{"compound": "reaction Al(C2H5)2(dmap)* → Al(C2H5)2* + dmap* on Al/Ni-terminated NiAl(110)", "system": "dmap: 1-dimethylamino-2-propoxide", "method": "RPBE//rev-vdW-DF2", "remark": "the reactant is unbound in this method, so this means little", "activation energy from the adsorbed reactant [eV]": 0.55}
{"compound": "the reaction IrO(cod)* → IrO* + cod* on Ir(211)", "system": "cod: 1,5-cyclooctadiene", "method": "harmonic transition-state theory on r2SCAN+rVV10//rev-vdW-DF2", "remark": "the same calculation in rev-vdW-DF2 missed its lab check on barriers", "log10 of the forward rate constant in s⁻¹ at 200 °C": 2.8, "log10 of the forward rate constant in s⁻¹ at 300 °C": 4.7, "log10 of the forward rate constant in s⁻¹ at 400 °C": 6.1, "log10 of the backward rate constant in site⁻¹ s⁻¹ at 300 °C and unit coverages": -1.5}